Simulation summary

* Mn4Nb2O9 (space group Cc, No. 9): HSE06 calculated band gap 3.41 eV